compound; space group; system; theory; remark; ²⁷Al isotropic hyperfine coupling constant [MHz]; ²⁷Al anisotropic hyperfine constant b (A∥ = a + 2b) [MHz]
wurtzite AlN; P63mc; Ge on Al's site next to a vacancy of N, charge -3, spin 1/2, about Cs symmetry, nucleus: Al with 3 N at 1.90 to 1.93 Å and 1 Ge at 2.34 Å, 2.34 Å from the atom with the most spin, mean of 2 alike; r2SCAN on HSE06 geometries; the isotropic part lacks core polarization; 101; 9.65
sapphire (alumina); -; hydrogen–hafnium defect pair (Hᵢ–Hf_Al), charge +1, spin 1/2, about C1 symmetry, nucleus: Al with 6 O at 1.89 to 1.93 Å and 1 H at 1.93 Å, 1.93 Å from the atom with the most spin; DD-PBE0 on HSE06 geometries; "this charge is never the stable one; the isotropic part lacks core polarization"; -19.2; 0.79